PBEsol run on LaRuNAs (100) surface (space group P4/nmm), 8.1 Å slab finished: N(E) within ~0.2 eV of EF = 0.358 states/eV per atom
r²SCAN run on Ag2HgSiSe3Te (space group Cm) finished: lattice parameter a = 8.532 angstrom, cell parameter along the b axis = 8.377 angstrom, c-axis length = 7.359 angstrom
HLE16 run on SrWO4 (space group C2/c), point defect In(W), substituted fraction x = 1/4 finished: total spin moment ms of the cell = 3 μ_B, highest spin magnetic moment among all atomic sites = 0.818 μ_B
optB88-vdW run on PdPtAs4 (space group P21/c), (001) surface, 9.0 Å film (remark: doubtful: it includes the strain energy of another functional's geometry) finished: surface energy γ = 1.14 J/m2
PBEsol run on ScIrSn (space group P-62m) finished: K0 = 121 GPa
r²SCAN run on Ta3Mo2 (space group R-3m), vanadium-on-Ta substitution (next to 7 Mo and 7 Ta), substituted fraction x = 1/21 finished: N(E) within ~0.4 eV of EF = 0.747 states/eV per atom
r²SCAN run on Fe3Pt2Ni (space group P4/mmm) finished: lattice parameter a = 2.685 angstrom, c-axis length = 10.87 angstrom, ρ = 13.06 g cm⁻³, average nearest-neighbor distance = 2.597 angstrom, minimum interatomic distance = 2.517 angstrom
PBEsol run on RuFeP4 (space group P2/m), (110) surface, 12.2 Å film finished: work function = 4.99 eV
HSE06 run on Ni3Fe (space group P4/nmm) finished: N(E) within ~0.2 eV of EF = 0.515 states/eV per atom, spin polarization near the Fermi level = -60.68 %, highest spin magnetic moment among all atomic sites = 3.083 μ_B; vs experimental value: Fe0.25Ni0.75 (Pm-3m): ordered moment = 3.1 μB (single crystal, for Fe, 300 K, atomically ordered, neutron scattering)
HSE06 run on stannite Cu2HgGeS4 (space group I-42m), point defect Si(Hg), substituted fraction x = 1/4 finished: calculated E_gap (HOMO-LUMO) = 0.000 eV, highest spin magnetic moment among all atomic sites = 0.000 μ_B
PET-OMat-S+D3(BJ) (machine-learned potential) run on β-InSe (space group P63/mmc), Si substituting for In, 1 in 16 finished: substitutional energy = 1.19 eV
MACE-MPA-0 (machine-learned potential) run on MoRh2Cu (100) surface (space group I4/mmm), 3.8 Å slab finished: surface energy γ = 2.13 J/m2
PBEsol run on Ta6Mo (space group I4/mmm) finished: volume = 17.3 Å3/atom
HSEsol run on Mg2Au4AgAl (space group R-3m), (11-20) surface, 9.1 Å film finished: calculated bandgap = 0.00 eV
r²SCAN run on NbMoPd4 (space group Pmmm), (110) surface, 9.0 Å film finished: surface energy γ = 1.91 J/m2
PBEsol run on TaMo6 (10-11) surface (space group R-3m), 7.6 Å slab finished: work function = 4.12 eV